Computed values

GGA-PBEsol gives the (11-20) surface of rhombohedral Cd2MgS4Zn in R3m (4.0 Å slab) an ionisation energy of 6.06 eV.

HSE predicts that the (11-20) surface of rhombohedral ordered In0.8Ga0.2As in R3m (6.4 Å slab) has an ionisation energy of 5.32 eV.

r²SCAN+D4 gives the (11-20) surface of rhombohedral CuK4RbSb2 in R-3m (11.8 Å slab) an ionisation energy of 2.54 eV.

HSEsol gives the (100) surface of tetragonal AtBaH in P4/nmm (7.1 Å slab) an ionisation energy of 5.22 eV.

r²SCAN predicts that the (001) surface of RbReO4 in I41/a (9.7 Å film) has an ionisation energy of 7.86 eV.

r²SCAN+D4 gives a 2D form of monoclinic Ga3InSSe3 in Pm (1L) (remark: doubtful) an ionisation energy of 6.21 eV.

vdW-DF-cx gives the (11-20) surface of rhombohedral barium hexafluorotitanate in R-3m (3.7 Å slab) an ionisation energy of 8.67 eV.

SG4 predicts that the (11-20) surface of rhombohedral ordered Cs0.2Rb0.8I in R-3m (10.4 Å slab) has an ionisation energy of 5.14 eV.

AM05 predicts that the (110) surface of monoclinic BaCuScTe3 in P21/m (7.6 Å slab) has an ionisation energy of 3.95 eV.

rMS-RPBEl predicts that a 2D form of rhombohedral GeRhTe3 in R-3 (3L) has an ionisation energy of 4.73 eV.

HSE predicts that the (100) surface of CsAsF4 in C2 (19.0 Å film) has an ionisation energy of 7.68 eV.

HISS+SOC gives a sheet of W3Mo2S7Se3 in Cm (1 layer) (remark: doubtful) an ionisation energy of 5.71 eV.